HfWMo2Te8 (space group C2) by rVV10 (remark: doubtful: the cell and its end members may not have kept one structure) -> enthalpy of mixing ΔH_mix from the Cmm2 end members WMoTe4 and HfMoTe4 18.87 meV atom⁻¹